rev-vdW-DF2 predicts that N$_{2}$H$_{4}$ adsorbed on Rh(211) with a precoverage of 2.8 CH$_{2}$CHCH$_{2}$ nm⁻² (slab cell with a surface area of 1.07 nm²) has a shortest N-Rh distance (adsorbate N, surface Rh) of 2.13 angstrom, a r$_{max}$(N–H), adsorbate-internal bonds of 1.04 angstrom and a d(N–N) in the adsorbate of 1.47 angstrom.